DFT results

With PBEsol, we obtain for GeSn₂N₄ (Pm, no. 6) (at p = 6 GPa) a calculated band gap of 0.61 eV.
With AM05, we obtain for TiNbO₄ (I4̄m2, no. 119) (+4.5% axial strain in the [001] direction) a density of states within about 0.2 eV of the Fermi level of 0.627 states/eV per atom, a spin polarisation near the Fermi level of 67.54 % and a largest spin moment on one atom of 0.435 μB.